Relaxed structures from a DFT study of an O vacancy near the interface of HfO2/SiO2 on Si(001) (model 2)

They can include metastable forms and reference structures, such as a clean host or a free molecule. Learned potentials proposed many of the starting structures, and made any amorphous part.

A periodic cell (H4Hf33O129Si122, charge +2), relaxed in r2SCAN:
288
Lattice="10.8885 0 0 0 10.8885 0 -0.2638 -0.329 39.0348" pbc="T T T"
O 2.551 7.761 0.058
O 7.895 7.932 0.084
O 2.684 2.426 0.358
Si 8.962 9.128 0.461
Si 7.364 1.602 0.624
Si 1.472 6.629 0.575
Si 6.832 6.799 0.632
Si 3.666 8.925 0.574
Si 1.573 1.285 0.729
Si 8.981 3.381 0.746
Si 3.719 3.614 0.761
Si 10.668 7.905 1.67
Si 5.448 2.444 1.803
Si 10.756 2.399 1.941
Si 7.999 5.169 1.897
Si 5.272 7.909 1.966
Si 2.633 10.527 1.955
Si 8.034 10.668 1.98
Si 2.544 5.143 2.054
Si 4.056 1.064 3.218
Si 9.406 6.545 3.194
Si 1.168 9.192 3.206
Si 1.149 3.798 3.348
Si 6.657 3.826 3.29
Si 3.958 6.521 3.339
Si 6.611 9.326 3.306
Si 9.469 1.027 3.351
Si 2.63 2.425 4.586
Si 8.057 2.449 4.622
Si 2.553 7.889 4.623
Si 8.031 7.911 4.578
Si 5.302 5.143 4.679
Si 10.715 5.208 4.659
Si 10.79 10.546 4.676
Si 5.303 10.649 4.707
Si 1.279 1.064 5.976
Si 6.698 1.115 6.019
Si 3.941 3.787 6.021
Si 9.378 3.82 6.011
Si 1.223 6.535 6.01
Si 6.684 6.541 5.975
Si 9.385 9.228 6.014
Si 3.914 9.258 6.004
Si 10.787 2.443 7.322
Si 5.304 7.89 7.338
Si 5.339 2.464 7.384
Si 2.586 5.176 7.366
Si 8.024 5.186 7.364
Si 10.758 7.884 7.378
Si 2.591 10.617 7.388
Si 8.04 10.622 7.367
Si 3.976 1.09 8.717
Si 9.417 1.105 8.708
Si 1.232 3.809 8.716
Si 3.951 6.542 8.736
Si 9.393 6.528 8.729
Si 6.672 9.241 8.708
Si 1.221 9.256 8.745
Si 6.686 3.842 8.758
Si 2.626 2.469 10.056
Si 8.102 2.497 10.095
Si 5.315 5.198 10.114
Si 10.743 5.16 10.078
Si 2.599 7.913 10.118
Si 8.039 7.892 10.085
Si 5.327 10.608 10.063
Si 10.722 10.602 10.084
Si 1.229 1.102 11.348
Si 6.728 1.082 11.365
Si 1.189 6.53 11.431
Si 3.977 3.809 11.462
Si 9.437 3.855 11.539
Si 6.697 6.55 11.479
Si 9.362 9.247 11.487
Si 3.985 9.288 11.478
Si 5.413 2.41 12.742
Si 2.558 10.688 12.74
Si -0.011 2.443 12.796
Si 2.568 5.189 12.768
Si 10.709 7.857 12.839
Si 5.394 7.958 12.847
Si 8.004 10.656 12.822
Si 8.018 5.208 12.913
Si 9.461 1.101 14.101
Si 3.936 1.171 14.076
Si 3.975 6.55 14.066
Si 1.232 9.277 14.072
Si 6.697 3.723 14.23
Si 1.337 3.781 14.226
Si 9.312 6.612 14.35
Si 6.636 9.402 14.315
Si 4.931 4.827 15.294
Si 2.786 8.096 15.344
Si 3.364 3.047 15.402
Si 10.505 4.858 15.383
Si 10.631 10.462 15.421
Si 8.354 2.572 15.54
Si 4.847 10.469 15.536
Si 8.259 8.393 15.695
O 9.395 3.778 15.899
O 3.841 9.223 15.906
O 9.512 9.399 16.016
H 0.402 0.214 16.593
O 2.067 7.379 16.62
H 5.225 5.178 16.714
O 0.373 5.279 16.75
O 5.043 0.328 16.99
O 8.061 1.81 16.961
O 3.794 2.651 16.971
O 7.563 8.262 17.204
Si 1.157 6.417 17.515
Si 4.644 1.63 17.888
O 0.019 7.335 18.216
Si 7.602 1.398 18.457
O 6.077 2.003 18.603
O 2.101 5.584 18.553
Si 7.563 9.036 18.629
O 7.571 10.647 18.561
O 3.581 1.47 19.14
O 3.828 7.439 19.079
O 6.311 8.463 19.53
O 8.85 8.515 19.502
O 4.203 9.961 19.458
O 8.63 1.98 19.591
Si 10.345 7.875 19.608
Si 3.051 6.158 19.705
Si 4.738 8.511 19.879
Si 3.662 0.345 20.261
O 4.185 5.17 20.261
O 0.554 8.773 20.321
O 10.466 3.769 20.612
O 9.989 6.581 20.592
Si 9.644 2.357 20.828
O 6.793 5.771 20.8
O 2.003 6.53 20.93
O 2.255 -0.129 20.982
O -0.143 1.128 21.031
Si 5.414 5.1 21.304
O 4.221 8.306 21.43
O 4.597 0.758 21.5
O 5.57 3.553 21.72
Hf 8.255 6.73 21.673
Hf 1.981 8.495 21.694
Hf 0.256 5.233 21.808
Si 1.044 0.539 21.944
O 6.981 10.53 21.885
O 8.81 2.423 22.24
O 9.079 8.736 22.368
Si 5.614 0.231 22.604
O 6.793 7.943 22.617
O 0.715 10.007 22.718
O 9.167 5.437 22.79
O 5.067 5.741 22.826
Si 7.623 9.35 22.791
O 1.673 1.583 22.968
O 0.564 7.32 22.995
O 0.031 3.769 23.131
O 2.106 4.999 23.181
O 2.868 8.183 23.525
O 5.993 1.477 23.605
Hf 4.889 7.791 23.61
O 5.172 9.911 23.605
Hf 5.385 3.635 23.652
Hf 9.133 3.387 23.924
Hf 10.441 8.832 23.993
Hf 1.655 3.184 24.168
O 7.205 4.015 24.303
O 7.824 9.914 24.306
O 3.721 2.834 24.412
Hf 1.99 6.541 24.473
O 8.999 7.718 24.968
O 3.823 6.644 25.236
O 8.315 1.946 25.335
O -0.073 2.47 25.28
O 6.166 7.59 25.266
Hf 6.712 0.551 25.36
O 0.658 5.285 25.418
O -0.017 10.28 25.414
O 0.703 7.863 25.655
O 5.259 4.471 25.895
O 9.134 4.541 25.97
O 2.087 3.437 26.202
Hf 9.991 6.388 26.17
Hf 7.598 8.681 26.333
Hf 9.863 0.921 26.356
O 5.899 2.059 26.393
Hf 7.215 3.727 26.427
Hf 3.955 2.835 26.528
O 5.698 10.142 26.463
Hf 5.25 6.409 26.732
O 8.245 10.617 26.654
Hf 0.303 3.799 27.089
Hf 1.101 9.418 27.065
O 3.373 1.077 27.344
O 3.011 9.057 27.406
O 6.915 5.376 27.544
O 9.107 7.768 27.476
O 9.862 2.399 27.768
O 6.391 7.902 27.8
O 0.18 0.113 27.928
O -0.125 5.658 27.935
O 3.89 6.354 28.246
Hf 4.561 10.341 28.16
O 7.459 2.998 28.359
O 3.892 3.604 28.393
O 1.226 2.78 28.631
O 0.843 8.196 28.642
O 6.557 10.284 29.082
Hf 2.941 1.903 29.35
Hf 9.978 7.27 29.328
Hf 2.825 7.801 29.271
O 4.801 1.089 29.393
Hf 6.761 1.455 29.521
Hf 10.625 1.522 29.518
Hf 7.245 4.687 29.545
O 4.517 8.781 29.626
O 2.608 10.618 29.581
O 8.759 0.851 29.659
O 8.94 5.622 29.831
Hf 6.479 8.288 29.797
Hf 4.188 4.914 29.983
O 5.969 6.202 29.982
O 8.582 8.574 30.102
O 5.762 3.374 30.237
O 2.7 6.143 30.505
O 3.049 3.415 30.845
O 1.486 1.472 30.857
O 10.616 10.531 30.884
O 10.513 3.146 31.032
O -0.192 6.749 31.138
O 2.126 8.455 31.174
Hf 8.54 10.426 31.238
Hf 1.645 10.35 31.284
O 7.141 1.296 31.477
O 7.841 4.072 31.48
Hf 9.711 4.923 31.704
O 6.76 9.381 31.656
Hf 1.472 3.155 32.026
O 4.951 4.862 32.134
Hf 6.193 3.01 32.27
Hf 1.591 6.794 32.288
O 0.825 4.917 32.53
O 4.711 1.577 32.643
O 5.443 7.507 32.571
Si 6.178 8.853 33.077
O 2.544 -0.027 33.182
Si 4.756 6.128 33.15
O 8.905 10.515 33.193
O 3.204 6.423 33.379
Si 4.24 0.4 33.585
O 9.224 5.072 33.617
O 0.629 7.814 33.68
O 5.104 9.944 33.654
O 1.561 2.314 33.807
O 7.404 8.631 34.118
O 6.524 3.425 34.161
Si 2.093 1.001 34.538
O 5.558 5.875 34.51
Si 8.564 9.728 34.567
O 3.654 0.962 35.015
Si 6.303 4.623 35.206
Si 9.175 5.296 35.198
Si 0.006 7.862 35.15
O 9.96 9.185 35.223
O 9.865 6.7 35.567
O 1.058 0.52 35.655
O 1.631 4.991 35.718
O 7.691 5.189 35.797
O 7.876 10.562 35.775
O 10.016 4.216 36.102
O 1.293 7.661 36.2
O 5.326 4.207 36.42
Si 0.593 4.224 36.71
Si 2.012 6.292 36.656
O 3.581 6.255 36.946
O 9.666 1.074 36.979
Si 0.379 1.159 37.006
O 0.906 2.718 37.127
Si 8.422 0.047 37.255
Si 4.632 5.124 37.543
O 1.011 5.521 37.922
O 7.214 0.766 38.068
O 8.97 9.642 38.099
O 0.899 0.349 38.288
H 9.076 3.415 38.381
O 3.762 4.104 38.418
O 5.774 5.895 38.359
H 3.969 9.155 38.356

A periodic cell (H4Hf33O129Si122, charge +2), relaxed in r2SCAN:
288
Lattice="10.8885 0 0 0 10.8885 0 -0.2638 -0.329 39.0348" pbc="T T T"
O 2.737 2.677 0.24
O 2.82 8.105 0.168
O 8.009 8.06 0.188
Si 1.752 6.906 0.471
Si 9.1 9.238 0.507
Si 1.628 1.53 0.58
Si 7.421 1.675 0.568
Si 9.03 3.507 0.625
Si 3.88 3.767 0.628
Si 3.911 9.237 0.64
Si 6.871 6.987 0.67
Si 10.863 8.05 1.663
Si 5.529 2.558 1.803
Si 8.076 5.292 1.846
Si 10.836 2.613 1.878
Si 2.713 10.8 1.914
Si 2.745 5.359 1.964
Si 8.167 10.825 2.008
Si 5.413 8.138 2.081
Si 9.524 6.686 3.123
Si 4.134 1.244 3.224
Si 1.302 4.007 3.238
Si 1.284 9.401 3.166
Si 9.594 1.226 3.324
Si 6.749 3.97 3.259
Si 4.082 6.687 3.346
Si 6.77 9.515 3.364
Si 2.718 2.62 4.576
Si 8.153 2.611 4.618
Si 10.834 5.362 4.609
Si 8.176 8.046 4.585
Si 2.65 8.069 4.609
Si 5.421 5.3 4.684
Si 0.012 10.725 4.664
Si 5.394 10.823 4.724
Si 1.376 1.239 5.961
Si 6.79 1.284 6.018
Si 4.036 3.959 6.012
Si 9.493 3.983 5.977
Si 1.31 6.703 5.978
Si 6.801 6.692 5.97
Si 4.014 9.412 5.997
Si 9.504 9.391 6.001
Si -0.016 2.596 7.324
Si 5.401 8.034 7.341
Si 5.42 2.622 7.395
Si 2.667 5.338 7.361
Si 8.133 5.332 7.365
Si -0.038 8.034 7.385
Si 2.68 10.773 7.385
Si 8.128 10.766 7.364
Si 4.059 1.235 8.717
Si 9.498 1.251 8.7
Si 1.313 3.963 8.708
Si 6.779 3.991 8.749
Si 4.034 6.691 8.729
Si 9.48 6.678 8.734
Si 1.314 9.402 8.738
Si 6.757 9.387 8.706
Si 2.696 2.606 10.065
Si 8.171 2.627 10.104
Si -0.068 5.298 10.095
Si 5.393 5.337 10.117
Si 2.674 8.05 10.129
Si 8.105 8.028 10.104
Si 5.399 10.743 10.079
Si 10.797 10.736 10.088
Si 1.299 1.23 11.349
Si 6.792 1.218 11.374
Si 1.262 6.667 11.442
Si 4.049 3.946 11.457
Si 9.501 3.983 11.54
Si 6.754 6.685 11.49
Si 4.051 9.416 11.488
Si 9.431 9.385 11.489
Si 2.613 -0.08 12.768
Si 8.059 -0.107 12.842
Si 0.041 2.549 12.811
Si 5.467 2.54 12.762
Si 2.631 5.309 12.784
Si 8.073 5.331 12.926
Si 10.765 7.983 12.858
Si 5.433 8.071 12.884
Si 9.513 1.215 14.122
Si 3.994 1.29 14.088
Si 4.016 6.654 14.111
Si 1.28 9.398 14.094
Si 1.405 3.874 14.214
Si 6.749 3.852 14.243
Si 6.686 9.518 14.317
Si 9.364 6.728 14.353
Si 4.987 4.934 15.344
Si 10.562 4.954 15.38
Si 2.801 8.192 15.405
Si 3.417 3.148 15.46
Si 10.673 10.571 15.46
Si 8.388 2.68 15.572
Si 4.884 10.572 15.568
Si 8.292 8.496 15.725
O 9.446 3.881 15.892
O 3.885 9.318 15.889
O 9.548 9.501 16.011
H 0.437 0.319 16.634
O 0.5 5.361 16.686
O 2.056 7.526 16.677
H 5.3 5.291 16.755
O 5.035 0.432 17.001
O 8.041 1.911 16.954
O 3.789 2.732 17.017
O 7.552 8.343 17.179
Si 1.184 6.494 17.567
Si 4.63 1.7 17.957
O -0.027 7.308 18.241
Si 7.592 1.461 18.468
O 2.144 5.638 18.546
O 7.529 10.714 18.492
O 6.074 2.087 18.614
Si 7.557 9.102 18.64
O 3.873 7.433 19.111
O 3.567 1.49 19.176
O 8.89 8.628 19.415
O 4.152 9.969 19.418
O 6.303 8.52 19.51
O 8.634 2.016 19.565
Si 10.306 7.869 19.652
Si 3.061 6.179 19.755
Si 4.73 8.547 19.913
Si 3.597 0.318 20.274
O 4.169 5.153 20.28
O 0.558 8.739 20.32
O 10.429 3.792 20.599
O 9.9 6.573 20.604
O 6.762 5.749 20.843
Si 9.617 2.385 20.85
O 1.998 6.544 20.947
O 2.181 -0.128 20.967
O 10.692 1.135 21.04
Si 5.379 5.09 21.357
O 4.54 0.668 21.522
O 4.224 8.382 21.461
O 5.501 3.536 21.743
O 6.934 10.424 21.732
Hf 8.229 6.656 21.79
Hf 1.922 8.487 21.773
Hf 0.219 5.208 21.882
Si 0.978 0.524 21.964
O 8.716 2.433 22.207
O 9.076 8.612 22.244
Si 5.655 0.182 22.545
O 6.796 7.931 22.697
Si 7.68 9.332 22.69
O 0.641 9.988 22.722
O 5.028 5.762 22.844
O 9.187 5.402 22.896
O 1.632 1.55 22.979
O 0.535 7.333 23.007
O -0.036 3.65 23.087
O 2 4.988 23.159
O 6.068 1.452 23.475
O 2.89 8.158 23.572
Hf 5.37 3.44 23.68
Hf 4.891 7.688 23.681
O 5.362 9.958 23.723
Hf 9.081 3.289 23.964
Hf 10.328 8.84 24.073
O 8.125 10.049 24.071
Hf 1.578 3.164 24.18
O 7.159 3.957 24.318
O 3.629 2.749 24.375
Hf 1.92 6.528 24.51
O 8.908 7.692 24.998
O 3.765 6.501 25.238
Hf 6.657 0.329 25.256
O 8.228 1.815 25.309
O -0.166 2.372 25.257
O 6.098 7.46 25.343
O 0.596 5.168 25.352
O 0.047 10.217 25.457
O 0.617 7.785 25.656
O 5.159 4.316 25.917
O 9.053 4.423 25.97
O 5.769 1.91 26.101
Hf 9.923 6.282 26.125
O 2.004 3.305 26.213
Hf 9.771 0.784 26.325
Hf 7.121 3.537 26.431
Hf 3.873 2.674 26.48
Hf 7.44 8.498 26.503
O 5.68 9.988 26.495
O 8.186 10.415 26.564
Hf 5.1 6.229 26.817
Hf 0.175 3.657 27.077
Hf 1.181 9.373 27.184
O 3.296 0.895 27.31
O 3.075 8.692 27.295
O 8.909 7.48 27.494
O 6.794 5.177 27.56
O 9.677 2.261 27.743
O 0.037 -0.007 27.919
O -0.175 5.521 27.868
O 6.209 7.712 27.909
Hf 4.469 10.061 28.191
O 7.107 2.703 28.339
O 3.766 6.119 28.332
O 3.833 3.415 28.408
O 0.703 7.977 28.522
O 1.054 2.68 28.61
O 6.411 10.055 29.149
Hf 2.833 1.8 29.245
O 2.3 9.986 29.238
Hf 9.876 7.074 29.283
Hf 2.678 7.639 29.299
O 4.568 0.784 29.485
Hf 10.469 1.285 29.493
Hf 7.089 4.413 29.527
O 8.849 5.328 29.643
O 8.565 0.684 29.739
Hf 6.551 1.206 29.698
O 4.396 8.541 29.716
Hf 6.33 8.039 29.951
Hf 4.066 4.653 30.105
O 5.867 5.941 30.053
O 8.487 8.344 30.098
O 5.584 3.136 30.391
O 1.443 1.161 30.552
O 2.607 5.923 30.593
O 10.494 10.324 30.799
O 2.867 3.143 30.922
O 10.655 6.43 31.009
O 10.424 2.63 31.155
O 1.797 8.141 31.174
Hf 1.633 10.118 31.21
O 7.841 3.642 31.278
Hf 8.534 10.184 31.271
Hf 9.685 4.556 31.371
O 6.93 1.055 31.643
O 6.76 9.139 31.708
O 3.394 10.51 32.041
Hf 1.321 2.574 32.159
O 4.844 4.72 32.236
Hf 1.478 6.405 32.208
O 0.766 4.507 32.319
Hf 6.134 2.85 32.433
O 5.253 7.432 32.525
O 8.879 5.375 32.922
O 1.05 0.577 33
Si 6.104 8.695 33.127
O 4.712 1.633 33.212
Si 4.644 6.04 33.181
O 8.926 10.112 33.262
Si 4.151 0.126 33.375
O 3.068 6.298 33.415
O 5.276 9.905 33.773
O 1.101 9.024 34.002
O 6.823 3.627 34.14
O -0.156 6.624 34.113
O 7.286 8.332 34.19
Si 1.465 -0.255 34.332
Si 9.482 5.447 34.385
O 5.576 5.923 34.49
O 3.034 0.007 34.596
Si 8.477 9.371 34.624
O 10.255 4.141 34.901
Si 0.907 3.508 35.031
Si 0.279 7.97 34.964
Si 6.701 4.919 35.091
O 8.17 5.644 35.348
O 9.736 8.6 35.365
O 1.742 4.808 35.632
O 0.599 0.034 35.658
O 7.892 10.33 35.815
O 1.308 7.434 36.099
O 0.78 2.561 36.4
O 6.003 4.59 36.535
Si 2.011 6.034 36.614
Si 0.232 1.118 36.794
O 3.634 6.128 36.816
O 9.514 1.141 37.009
Si 8.382 0.011 37.233
Si 4.868 5.274 37.45
O 7.149 0.691 38.081
O 1.287 5.808 38.086
O 0.869 0.595 38.202
O 9.066 9.72 38.154
H 9.153 3.574 38.282
O 4.211 4.062 38.306
O 5.67 6.266 38.455
H 4.312 9.483 38.481

A periodic cell (H4Hf33O129Si122, charge +2), relaxed in r2SCAN:
288
Lattice="10.8885 0 0 0 10.8885 0 -0.2638 -0.329 39.0348" pbc="T T T"
O 7.931 7.964 0.264
O 2.713 8.112 0.316
O 2.672 2.544 0.414
Si 7.332 1.625 0.622
Si 1.635 6.924 0.602
Si 8.994 9.169 0.554
Si 8.957 3.446 0.698
Si 6.808 6.856 0.688
Si 3.835 9.223 0.744
Si 1.554 1.419 0.787
Si 3.734 3.719 0.77
Si 10.758 8.038 1.777
Si 5.456 2.531 1.877
Si 8.018 5.227 1.934
Si 10.747 2.565 1.985
Si 2.61 5.327 2.074
Si 5.347 8.044 2.096
Si 2.67 10.734 2.094
Si 8.081 10.773 2.061
Si 9.445 6.642 3.21
Si 4.088 1.223 3.33
Si 6.68 3.923 3.341
Si 1.2 3.963 3.345
Si 1.203 9.351 3.287
Si 9.501 1.168 3.4
Si 4.004 6.642 3.409
Si 6.692 9.438 3.398
Si 2.65 2.591 4.662
Si 8.08 2.564 4.697
Si 5.351 5.264 4.75
Si 10.753 5.33 4.705
Si 2.588 8.019 4.694
Si 8.102 8.007 4.656
Si 10.825 10.695 4.753
Si 5.348 10.767 4.786
Si 1.311 1.208 6.036
Si 6.732 6.656 6.036
Si 6.732 1.232 6.088
Si 3.974 3.93 6.085
Si 9.42 3.942 6.052
Si 1.25 6.66 6.058
Si 3.955 9.377 6.062
Si 9.434 9.351 6.072
Si 10.817 2.571 7.393
Si 2.615 5.308 7.436
Si 8.07 5.303 7.429
Si 5.344 8.006 7.405
Si 10.795 8.005 7.448
Si 2.626 10.744 7.445
Si 8.076 10.733 7.437
Si 5.365 2.587 7.451
Si 4.007 1.208 8.771
Si 9.449 1.223 8.762
Si 1.261 3.937 8.772
Si 6.725 3.959 8.805
Si 9.428 6.647 8.788
Si 3.984 6.666 8.792
Si 1.264 9.374 8.794
Si 6.706 9.358 8.766
Si 2.654 2.586 10.115
Si 10.776 5.28 10.149
Si 5.356 10.724 10.128
Si 10.757 10.715 10.141
Si 8.129 2.608 10.156
Si 5.351 5.315 10.169
Si 2.63 8.031 10.182
Si 8.066 8.006 10.153
Si 1.262 1.212 11.391
Si 6.752 1.2 11.418
Si 4.008 3.927 11.503
Si 1.222 6.651 11.488
Si 6.721 6.664 11.532
Si 4.012 9.401 11.532
Si 9.394 9.365 11.534
Si 9.462 3.966 11.587
Si 2.583 -0.087 12.806
Si 0.014 2.54 12.847
Si 5.434 2.53 12.801
Si 2.599 5.299 12.824
Si 10.737 7.973 12.902
Si 5.41 8.064 12.912
Si 8.03 10.77 12.877
Si 8.044 5.322 12.969
Si 9.489 1.206 14.147
Si 3.964 1.282 14.122
Si 3.997 6.651 14.13
Si 1.254 9.396 14.128
Si 6.718 3.846 14.275
Si 1.378 3.863 14.25
Si 6.662 9.508 14.346
Si 9.343 6.717 14.392
Si 4.961 4.938 15.371
Si 10.541 4.944 15.416
Si 2.795 8.195 15.415
Si 3.397 3.15 15.482
Si 10.65 10.571 15.492
Si 8.365 2.677 15.582
Si 4.87 10.571 15.592
Si 8.276 8.488 15.744
O 9.417 3.877 15.917
O 3.868 9.321 15.922
O 9.527 9.497 16.033
H 0.408 0.321 16.667
O 0.484 5.332 16.726
O 2.055 7.497 16.666
H 5.269 5.295 16.783
O 5.042 0.446 17.014
O 8.025 1.896 16.954
O 3.798 2.747 17.033
O 7.543 8.338 17.197
Si 1.185 6.483 17.571
Si 4.644 1.716 17.968
O -0.017 7.327 18.219
Si 7.601 1.47 18.478
O 2.163 5.648 18.548
O 7.533 10.724 18.504
O 6.085 2.098 18.631
Si 7.576 9.114 18.646
O 3.881 7.482 19.086
O 3.575 1.512 19.182
O 8.926 8.662 19.403
O 4.224 10.005 19.418
O 8.667 2.038 19.544
O 6.339 8.517 19.524
Si 10.341 7.903 19.633
Si 3.095 6.214 19.733
Si 4.765 8.567 19.902
O 4.225 5.202 20.236
Si 3.642 0.34 20.274
O 0.605 8.765 20.286
O 10.477 3.831 20.549
O 9.946 6.603 20.579
Si 9.672 2.422 20.809
O 6.83 5.798 20.774
O 2.038 6.573 20.931
O 2.231 -0.132 20.952
O -0.136 1.171 20.984
Si 5.454 5.128 21.288
O 4.265 8.391 21.448
O 4.582 0.711 21.516
O 5.591 3.574 21.662
O 6.991 10.471 21.683
Hf 0.278 5.25 21.835
Hf 8.28 6.686 21.766
Hf 1.957 8.522 21.757
Si 1.019 0.549 21.922
O 8.789 2.469 22.173
O 9.131 8.632 22.196
Si 5.724 0.236 22.514
Si 7.744 9.376 22.634
O 6.852 7.978 22.654
O 0.663 10.023 22.683
O 5.114 5.781 22.791
O 1.697 1.57 22.923
O 9.256 5.432 22.862
O 0.051 3.686 23.025
O 0.583 7.376 22.988
O 2.064 5.044 23.133
O 6.147 1.504 23.441
Hf 5.451 3.517 23.605
Hf 4.946 7.725 23.634
O 2.94 8.218 23.553
O 5.446 10.003 23.686
Hf 9.17 3.345 23.916
Hf 10.362 8.887 24.047
O 8.233 10.105 23.996
Hf 1.673 3.194 24.102
O 3.725 2.764 24.27
O 7.245 3.994 24.256
Hf 1.972 6.577 24.485
O 8.952 7.746 24.994
Hf 6.746 0.367 25.199
O 8.312 1.861 25.243
O -0.077 2.425 25.192
O 3.844 6.525 25.156
O 0.65 5.245 25.344
O 6.177 7.487 25.285
O 0.129 10.274 25.402
O 0.664 7.844 25.64
O 5.252 4.314 25.82
O 9.131 4.48 25.919
O 5.883 1.902 26.141
O 2.103 3.373 26.111
Hf 9.973 6.35 26.134
Hf 9.848 0.835 26.249
Hf 3.949 2.641 26.38
Hf 7.21 3.569 26.377
O 5.762 9.989 26.411
Hf 7.481 8.542 26.494
O 8.26 10.459 26.498
Hf 5.197 6.224 26.717
Hf 0.271 3.728 26.995
O 3.337 0.841 27.127
Hf 1.245 9.44 27.132
O 3.109 8.669 27.255
O 6.877 5.209 27.5
O 8.959 7.549 27.508
O 9.755 2.336 27.641
O 0.063 0.039 27.873
O -0.13 5.572 27.869
O 6.211 7.734 27.854
Hf 4.541 10.026 28.09
O 3.836 6.043 28.192
O 7.294 2.773 28.287
O 3.902 3.327 28.269
O 1.152 2.68 28.467
O 0.771 8.077 28.52
Hf 2.842 1.673 29.092
O 6.472 10.031 29.057
O 2.391 10.245 29.1
Hf 2.748 7.518 29.179
O 4.655 0.785 29.332
Hf 9.922 7.142 29.311
Hf 10.456 1.398 29.382
Hf 6.624 1.24 29.516
Hf 7.189 4.474 29.503
O 8.619 0.664 29.585
O 4.395 8.54 29.639
O 8.872 5.466 29.735
Hf 4.133 4.626 29.928
Hf 6.355 8.061 29.921
O 5.91 5.971 29.961
O 8.482 8.366 30.132
O 5.695 3.138 30.214
O 1.378 1.204 30.473
O 2.675 5.871 30.456
O 2.988 3.104 30.693
O 10.422 2.946 30.849
O 10.483 10.358 30.852
O -0.181 6.485 31.03
O 1.945 8.145 31.008
Hf 1.582 10.085 30.982
Hf 8.477 10.264 31.241
O 7.824 3.844 31.379
O 7.052 1.098 31.457
Hf 9.669 4.749 31.571
O 6.663 9.249 31.667
Hf 1.34 2.814 31.791
O 4.93 4.68 32.096
Hf 1.575 6.518 32.235
Hf 6.128 2.824 32.279
O 2.925 10.518 32.303
O 0.799 4.598 32.454
O 5.346 7.401 32.516
O 4.668 1.556 32.76
Si 4.76 5.965 33.101
Si 6.03 8.776 33.098
O 8.811 10.303 33.213
O 1.118 1.552 33.262
Si 3.985 0.235 33.361
O 9.053 5.263 33.355
O 3.196 6.195 33.355
O 0.555 7.523 33.596
O 5.034 9.903 33.701
O 6.514 3.262 34.165
O 7.233 8.494 34.162
O 5.689 5.752 34.407
Si 8.473 9.502 34.571
O 3.149 0.707 34.706
Si 1.695 1.442 34.771
Si 9.309 5.016 34.917
O 10.298 3.729 35.123
Si -0.014 7.584 35.088
Si 6.417 4.512 35.156
O 9.811 8.812 35.2
O 10.043 6.285 35.581
O 7.903 4.845 35.708
O 0.749 0.533 35.783
Si 0.886 3.437 35.763
O 7.876 10.397 35.818
O 1.695 4.827 35.897
O 1.296 7.527 36.105
O 5.459 4.299 36.458
Si 1.916 6.176 36.758
O 3.535 6.244 37.002
Si 0.155 1.167 37.149
O 9.44 1.079 37.231
O 0.575 2.738 37.236
Si 8.289 -0.046 37.295
Si 4.665 5.195 37.517
O 7.042 0.619 38.145
O 1.127 5.924 38.189
O 8.92 9.602 38.172
H 9.069 3.55 38.367
O 3.921 4.097 38.444
O 5.745 6.022 38.416
O 0.762 0.398 38.453
H 4.194 9.491 38.572
